{"compound": "LaP2", "space_group": "Fm-3m", "method": "r²SCAN-L", "formation energy [eV/atom]": -0.40}
{"compound": "In5Y3", "space_group": "Cmmm", "method": "MACE-MPA-0 (machine-learned potential)", "formation energy [eV/atom]": -0.45}
{"compound": "NiCuPt4W2", "space_group": "P4/nmm", "method": "MACE-MPA-0 (machine-learned potential)", "formation energy [eV/atom]": -0.21}
{"compound": "LiNi3", "space_group": "I4/mmm", "method": "r2SCAN", "remark": "doubtful: it includes the strain energy of another functional's geometry", "formation energy [eV/atom]": 0.05}
{"compound": "Sb2O3", "space_group": "Cmcm", "method": "r²SCAN+rVV10", "remark": "doubtful: it includes the strain energy of another functional's geometry", "formation energy [eV/atom]": -1.20, "lab value": "Sb2O3 (cubic, Fd-3m): formation enthalpy -1.469 eV/atom (298 K)"}
{"compound": "CuSrAsF", "space_group": "P4/nmm", "method": "TM", "remark": "doubtful: it includes the strain energy of another functional's geometry", "formation energy [eV/atom]": -1.83}
{"compound": "BiSbTe3", "space_group": "C2/m", "method": "SG4", "formation energy [eV/atom]": -0.01}
{"compound": "KHSeO3", "space_group": "P-1", "method": "TM", "remark": "doubtful: it includes the strain energy of another functional's geometry", "formation energy [eV/atom]": -1.26, "lab value": "KHSeO3 (phase not stated): formation enthalpy -773.49 kJ/mol (polycrystal, 298.15 K, solution calorimetry)"}
{"compound": "Sn4CuMnSc2", "space_group": "Amm2", "method": "r2SCAN", "remark": "doubtful: it includes the strain energy of another functional's geometry", "formation energy [eV/atom]": -0.26}
{"compound": "GaRb6BAs4", "space_group": "C2", "method": "r2SCAN", "formation energy [eV/atom]": -0.52}
{"compound": "SnCdZn6Ca8", "space_group": "Cmmm", "method": "r2SCAN", "formation energy [eV/atom]": -0.32}
{"compound": "VWS4", "space_group": "R3m", "method": "rev-vdW-DF2", "formation energy [eV/atom]": -1.01}
{"compound": "Zn3PbS2Se2", "space_group": "Cmm2", "method": "PBEsol+D3", "remark": "doubtful: it includes the strain energy of another functional's geometry", "formation energy [eV/atom]": -0.58}
{"compound": "AgCaSb", "space_group": "P-6m2", "method": "HSE06", "remark": "doubtful: it includes the strain energy of another functional's geometry", "formation energy [eV/atom]": -0.75}
{"compound": "Nb4ScZrHf2", "space_group": "Cmm2", "system": "Cmm2 chemical order, 67% hetero-pairs", "method": "r2SCAN", "formation energy [eV/atom]": 0.11}
{"compound": "Mo3Ir", "space_group": "Pm-3n", "method": "LDA", "remark": "doubtful: it includes the strain energy of another functional's geometry", "formation energy [eV/atom]": -0.08}
{"compound": "MgRh2CoC", "space_group": "P4/mmm", "method": "MS2", "formation energy [eV/atom]": -0.16}
{"compound": "ordered Cu2Cd0.5Hg0.5SnSe2Te2", "space_group": "Amm2", "method": "r2SCAN", "formation energy [eV/atom]": -0.30}
{"compound": "ordered Hf0.75Ti0.25P", "space_group": "P-6m2", "method": "PBEsol", "formation energy [eV/atom]": -1.34}
{"compound": "Ni3Pt4Ir", "space_group": "I4/mmm", "method": "LDA", "remark": "doubtful: it includes the strain energy of another functional's geometry", "formation energy [eV/atom]": -0.01}
{"compound": "Zr4NbGa3", "space_group": "I4/mmm", "method": "PET-OMat-S (machine-learned potential)", "formation energy [eV/atom]": -0.41}
{"compound": "Ag5K7Sb4O16", "space_group": "P2", "method": "OFR2", "remark": "doubtful: it includes the strain energy of another functional's geometry", "formation energy [eV/atom]": -1.28}
{"compound": "Ga2TiMg", "space_group": "P4/mmm", "method": "HSE06", "formation energy [eV/atom]": -0.34}
{"compound": "BiIn2AgSe2", "space_group": "I-4m2", "method": "PET-MAD-S 1.6 (machine-learned potential)", "formation energy [eV/atom]": -0.32}